Calculated properties

BaCrF6 [C2/m, monoclinic], (11-1) surface plane, outermost layer 2 F, subsurface BaCrF2 by r²SCAN+U → outer atoms move out from slab middle (F) 0.01 Å
wurtzite gallium phosphide [P6_3mc, hexagonal], (11-20) surface plane, outermost layer GaP, subsurface GaP by r2SCAN meta-GGA → outer atoms move out from slab middle (Ga) -0.42 Å, outer atoms move out from slab middle (P) 0.16 Å